Simulation summary

1. hexagonal La2O3 (space group P-3m1), Sb on La's site, net spin 0 μB at charge 0 and 1 μB at charge -1: r²SCAN (remark: one charge is never the lowest (negative U); the host also self-traps holes; from an extrapolated curve; such barriers missed their lab check, and real ones can be far lower) hole capture barrier from Marcus theory (initial charge state -1) 0.67 eV
2. corundum (Al2O3), C_{Al}–V_{O} complex, net magnetization 1 μB (q = 0), 2 μB (q = -1): HISS (remark: it has rearranged away from the named sites; one charge is never the lowest (negative U); the same atoms are lower as another defect; the carrier changes its orbital on the way; one vibration describes it poorly; such barriers missed their lab check, and real ones can be far lower) non-radiative electron-capture barrier by Marcus theory, starting from charge state 0 0.13 eV
3. MgO (space group Fm-3m), Ti_{Mg}, net magnetization 0 μB (q = +2), 1 μB (q = +1): r²SCAN (remark: the carrier changes its orbital on the way; such barriers missed their lab check, and real ones can be far lower) non-radiative electron-capture barrier by Marcus theory, starting from charge state +2 0.73 eV, hole capture barrier E_b (classical, CCD, initial charge state q = +1) 0.45 eV, hole capture barrier from Marcus theory (initial charge state +1) 0.39 eV
4. HfZrO4 (space group Pc), Y_{Zr}, net magnetization 1 μB (q = 0), 0 μB (q = -1): HISS (remark: the same atoms are lower as another defect; the carrier changes its orbital on the way; the host also self-traps holes; such barriers missed their lab check, and real ones can be far lower) hole capture barrier from Marcus theory (initial charge state -1) 0.01 eV
5. monoclinic HfO2, Ti_{Hf}–N_{i} complex, net magnetization 1 μB (q = +2), 0 μB (q = +1): r²SCAN (remark: a lower electronic state was found; other motions may carry the capture; from an extrapolated curve; such barriers missed their lab check, and real ones can be far lower) non-radiative electron-capture barrier by Marcus theory, starting from charge state +2 0.36 eV
6. monoclinic ZrO2 (space group P21/c), Ir on Zr's site, net spin 1 μB at charge 0 and 0 μB at charge -1: DD-r²SCAN (remark: the host also self-traps holes; such barriers missed their lab check, and real ones can be far lower) hole capture barrier from Marcus theory (initial charge state -1) 1.36 eV
7. alpha-quartz SiO2, C_{Si}–V_{O} complex, spin state with total moment 0 μB for defect charge +2 and 1 μB for defect charge +1, metastable form of the defect at charge +1: r²SCAN (remark: one charge is never the lowest (negative U); an unsure charge correction; other motions may carry the capture; such barriers missed their lab check, and real ones can be far lower) non-radiative electron-capture barrier by Marcus theory, starting from charge state +2 0.08 eV
8. β-Si3N4, O_{N}–V_{N} complex, first N site 3-coordinate by Si, mean 1.73 Å, second N site 3-coordinate by Si, mean 1.74 Å, spin-only moments 0 μB (charge +2) and 1 μB (charge +1), charge +1 in a higher-lying local minimum: r²SCAN (remark: one charge is never the lowest (negative U); the pair isn't bound at some charges; such barriers missed their lab check, and real ones can be far lower) non-radiative electron-capture barrier by Marcus theory, starting from charge state +2 0.79 eV, hole capture barrier E_b (classical, CCD, initial charge state q = +1) 0.79 eV, hole capture barrier from Marcus theory (initial charge state +1) 0.70 eV
9. wurtzite AlN, Li_{Al}, net magnetization 2 μB (q = 0), 1 μB (q = -1): DD-r²SCAN (remark: such barriers missed their lab check, and real ones can be far lower) hole capture barrier from Marcus theory (initial charge state -1) 0.17 eV
10. argutite (GeO2), Ni_{Ge}, net magnetization 0 μB (q = 0), 1 μB (q = -1): r²SCAN (remark: such barriers missed their lab check, and real ones can be far lower) non-radiative electron-capture barrier by Marcus theory, starting from charge state 0 0.17 eV, hole capture barrier E_b (classical, CCD, initial charge state q = -1) 0.00 eV, hole capture barrier from Marcus theory (initial charge state -1) 0.00 eV
11. beta-Ga2O3, N_{O}–V_{Ga} complex, Ga site: 4-fold O coordination, mean distance 1.84 Å, O site: 3-fold Ga coordination, mean distance 1.87 Å, net moment 1 μB (q = +1) and 2 μB (q = 0), metastable geometry for q = +1: HISS (remark: it has rearranged away from the named sites; the same atoms are lower as another defect; one charge is never the lowest (negative U); one vibration describes it poorly; other motions may carry the capture; the host also self-traps holes; from an extrapolated curve; such barriers missed their lab check, and real ones can be far lower) hole capture barrier from Marcus theory (initial charge state 0) 0.01 eV
12. rutile SnO2, P_{O}, spin state with total moment 0 μB for defect charge +7 and 1 μB for defect charge +6, metastable form of the defect at charge +6: DD-r²SCAN (remark: it has rearranged away from the named sites; one charge is never the lowest (negative U); an unsure charge correction; from an extrapolated curve; such barriers missed their lab check, and real ones can be far lower) non-radiative electron-capture barrier by Marcus theory, starting from charge state +7 0.31 eV, hole capture barrier from Marcus theory (initial charge state +6) 0.28 eV
13. 3C-SiC (space group F-43m), Mo_{Si}, net magnetization 0 μB (q = +2), 1 μB (q = +1): r²SCAN (remark: such barriers missed their lab check, and real ones can be far lower) non-radiative electron-capture barrier by Marcus theory, starting from charge state +2 0.91 eV, hole capture barrier E_b (classical, CCD, initial charge state q = +1) 0.01 eV, hole capture barrier from Marcus theory (initial charge state +1) 0.01 eV
14. zincblende CdTe, Te_{i}, net magnetization 1 μB (q = +1), 0 μB (q = 0): HSE06 (remark: other motions may carry the capture; such barriers missed their lab check, and real ones can be far lower) non-radiative electron-capture barrier by Marcus theory, starting from charge state +1 0.78 eV
15. cubic Y2O3, Cu_{Y}, Y site surrounded by 6 O atoms averaging 2.28 Å away, m_tot(q = 0) = 2 μB, m_tot(q = -1) = 1 μB, q = -1 not in its ground-state configuration: DD-r²SCAN (remark: such barriers missed their lab check, and real ones can be far lower) non-radiative electron-capture barrier by Marcus theory, starting from charge state 0 2.26 eV
16. wurtzite GaN (space group P63mc), Cd_{Ga}–Zn_{Ga} complex, net magnetization 2 μB (q = 0), 1 μB (q = -1): HISS (remark: such barriers missed their lab check, and real ones can be far lower) hole capture barrier from Marcus theory (initial charge state -1) 0.00 eV
17. HfSiO4 (space group I41/amd), vanadium (V, which isn't a vacancy) on Hf's site, net spin 1 μB at charge 0 and 2 μB at charge -1: HSE06 (remark: the carrier changes its orbital on the way; such barriers missed their lab check, and real ones can be far lower) non-radiative electron-capture barrier by Marcus theory, starting from charge state 0 2.50 eV, hole capture barrier from Marcus theory (initial charge state -1) 0.35 eV